DFT results

At the DFT (PBEsol) level, the tetragonal CeRh2B2C(100) surface (space group #139) (7.6 Å film) shows a work function of 4.23 eV.
At the r2SCAN+SOC level, the monoclinic Ti4Mo(001) surface (space group #11) (8.0 Å film) shows a work function of 3.28 eV.
At the HSE06 hybrid DFT level, the trigonal Fe6Co5Ni(10-10) surface (space group #164) (10.3 Å film) shows a work function of 4.03 eV.
At the r2SCAN+SOC level, the monoclinic Sc3SiSe2(010) surface (space group #15) (17.2 Å film) shows a work function of 3.76 eV.
According to r2SCAN+SOC, the rhombohedral SrZn3(11-20) surface (space group #166) (4.3 Å film) has a work function of 3.43 eV.
According to r2SCAN meta-GGA, the tetragonal ScZrN2(110) surface (space group #123) (6.8 Å film) has a work function of 2.05 eV.
According to r2SCAN+SOC, S substituting for Te (next to 1 Ge and 2 Sb) in a sheet of GeSbTe3 (16.7% S) (remark: doubtful) has a work function of 5.28 eV.
At the r2SCAN meta-GGA level, the orthorhombic MnFe3Co(110) surface (space group #44) (7.9 Å film) (remark: doubtful) shows a work function of 4.97 eV.
At the HSE06 hybrid DFT level, the hexagonal SrNiCuSi(11-20) surface (space group #187) (4.0 Å film) shows a work function of 3.11 eV.
At the DFT (PBEsol) level, the orthorhombic Ta5WMo6(001) surface (space group #71) (6.8 Å film) shows a work function of 4.72 eV.
At the DFT (PBEsol) level, the (110) surface of Sc4ZrRh5 (space group P4/mmm) (9.1 Å film) shows a work function of 4.08 eV.
At the HSE06 hybrid DFT level, Sn substituting for Sb (site 1 of 4) in a sheet of Sb4Se3Te3 (12.5% Sn) (remark: doubtful) shows a work function of 5.20 eV.
According to r2SCAN+D3(BJ), a sheet of PdV2Te6 (space group C2/m) (1 layer) has a work function of 5.03 eV.
According to r2SCAN meta-GGA, the orthorhombic Ni2CuAl(110) surface (space group #47) (4.1 Å film) has a work function of 4.75 eV.
According to BEEF-vdW, the tetragonal VPd(001) surface (space group #129) (5.9 Å film) has a work function of 5.02 eV.
At the HSE06+D3(BJ) level, a two-dimensional (2D) nanosheet of monoclinic Zr2VTe6 (space group #12) (1 layer) shows a work function of 5.50 eV.